rutile SnO₂ [P4₂/mnm], Zn on the Sn site adjacent to Al on the Sn site (Zn_Sn–Al_Sn), charge -2, spin 1/2, about Cs symmetry, nucleus: Sn with 6 O at 1.99 to 2.15 Å, 2.15 Å from the atom with the most spin / HSE06 (remark: the isotropic part lacks core polarization) / A(¹¹⁹Sn) principal value (smallest in magnitude) 150 MHz / principal ¹¹⁹Sn hyperfine coupling constant of intermediate magnitude 154 MHz / A(¹¹⁹Sn) principal value (largest in magnitude) 176 MHz
hydroxylated α-cristobalite SiO₂(101) (single silanols, 4.9 OH/nm²), reaction O-WF5* + H2Se → O-WF4(SeH)* + HF (co-reactant's ligand exchange; following O-H* + WF6 → O-WF5* + HF; the grafted W is bonded to one O of the surface), in-plane supercell area of 1.63 nm² / RPBE//r2SCAN+rVV10 (remark: r2SCAN+rVV10 missed its lab check on barriers; a higher saddle may lie on the way) / E_act (adsorbed reactants → TS) 1.27 eV / TS energy relative to isolated reactants 1.31 eV / reverse barrier from the adsorbed products 0.63 eV / overall E_a (max. rise from any state to a later state, incl. desorption) 1.31 eV
GaN, Be interstitial adjacent to Mg on the Ga site (Beᵢ–Mg_Ga), charge +1, Cs symmetry, local vibrational mode: the 5th highest of 8, in a phonon gap / r²SCAN / normalized kinetic energy distribution (KED) weight in the mode for a neighboring N atom 1.71 Å away from the defect's Be 0.40 / kinetic energy distribution (KED) fraction for the Be atom in the defect 0.24 / normalized kinetic energy distribution (KED) weight in the mode for a neighboring N atom 1.67 Å away from the defect's Be 0.08 / normalized kinetic energy distribution (KED) weight in the mode for a neighboring N atom 1.66 Å away from the defect's Be 0.07 / kinetic energy fraction of the mode localized on the larger contributor of the 2 Ga neighbors at 2.26 Å from the defect Be 0.04 / lower of the kinetic energy distribution (KED) fractions for the 2 gallium atoms 2.26 Å from the defect's beryllium 0.03
reaction Ru(tmm)(CO)3* → Ru(tmm)(CO)2* + CO* on Al-terminated RuAl(100) precovered with 5.0 C2H5 per nm², 1.61 nm² cell, tmm: trimethylenemethane / rev-vdW-DF2 (remark: this method missed its lab check on clean surfaces' barriers; DFT didn't follow the whole path) / E_TS − E_IS, with the adsorbed reactant as initial state 2.07 eV / apparent activation barrier, referenced to the gas-phase reactant 1.72 eV